Computed values

[r2SCAN+rVV10 with HSE06 band edges] cubic RbF (100) on cubic RbH (100): barrier height for holes going from RbF to RbH = -3.56 eV, barrier height for electrons going from RbH to RbF = 0.278 eV
[r2SCAN+rVV10] tetragonal ZnGa2S4 (100) with an orthorhombic AlGaN2 (100) [wurtzite (11-20)] overlayer, fit 2: interface separation energy = 0.590 J/m^2, smallest cross-interface atomic separation = 1.91 Å, interface dipole = -1.11 eV
[r2SCAN+rVV10] cubic MgO (100) with an orthorhombic Cu3Sn (001) overlayer (remark: this method failed a lab check: work of separation): interface separation energy = 0.497 J/m^2
[r2SCAN+rVV10 with HSE06 band edges] Fm-3m BaF2(111) on Ibam SiS2(100): barrier height for holes going from BaF2 to SiS2 = -2.43 eV, barrier height for electrons going from SiS2 to BaF2 = 2.53 eV
[r2SCAN+rVV10] Fm-3m KF(100) on C2/m Ga2O3(100): interface separation energy = 0.522 J/m^2, smallest cross-interface atomic separation = 1.98 Å, interface dipole = -2.29 eV
[r2SCAN+rVV10 with HSE06 band edges] vertical WSe2/ZrSe2 heterostructure of monolayers (remark: this method failed a lab check: barrier for holes): barrier height for holes going from ZrSe2 to WSe2 = -0.705 eV
[r2SCAN+rVV10] P63mc ZnO(11-20) on P21/m ZrS3(001): interface separation energy = 0.388 J/m^2, smallest cross-interface atomic separation = 2.68 Å, interface dipole = 0.790 eV
[r2SCAN+rVV10] vertical PtO2/CdI2 heterostructure of monolayers: areal binding energy = 13.0 meV Å⁻², interlayer distance d = 3.17 Å, interface dipole = 0.179 eV
[r2SCAN+rVV10 with HSE06 band edges] Fd-3m ZnRh2O4(110) on P-4m2 AlInAs2(112) [zincblende (110)]: barrier height for holes going from ZnRh2O4 to AlInAs2 = -1.30 eV, barrier height for electrons going from AlInAs2 to ZnRh2O4 = 0.239 eV
[r2SCAN+rVV10] cubic BAs (100) with a cubic TiN (100) overlayer: smallest cross-interface atomic separation = 1.50 Å, interface dipole = -2.05 eV
[r2SCAN+rVV10 with HSE06 band edges] hexagonal BN (0001) on tetragonal HgCdTe2 (001) [zincblende (100)]: barrier height for holes going from BN to HgCdTe2 = -2.10 eV, barrier height for electrons going from HgCdTe2 to BN = 2.98 eV
[HSE06 with spin–orbit coupling] In0.6875Ga0.3125As/InAs0.25P0.75 on In0.625Al0.375As(001): barrier height for electrons going from In0.6875Ga0.3125As to InAs0.25P0.75 = 0.303 eV, barrier height for holes going from In0.6875Ga0.3125As to InAs0.25P0.75 = 0.316 eV, calculated band gap of In0.6875Ga0.3125As = 0.464 eV, calculated band gap of InAs0.25P0.75 = 1.08 eV
[r2SCANh] CsK3SnGe8 (space group I4mm): formation enthalpy = -0.13 eV per atom
[r2SCAN+rVV10 with HSE06 band edges] tetragonal Sr3SiO5 (101) on rhombohedral Bi2Se3 (0001): barrier height for holes going from Sr3SiO5 to Bi2Se3 = -1.20 eV, barrier height for electrons going from Bi2Se3 to Sr3SiO5 = 4.20 eV
[r2SCAN+rVV10] cubic Na2Te (111) with an orthorhombic Ni2Si (001) overlayer, fit 3 (remark: this method failed a lab check: work of separation): interface separation energy = 0.645 J/m^2
[r2SCAN+rVV10] orthorhombic LaYO3 (110) with a hexagonal ZnO (11-20) overlayer: interface separation energy = 1.62 J/m^2, smallest cross-interface atomic separation = 1.91 Å, interface dipole = 1.84 eV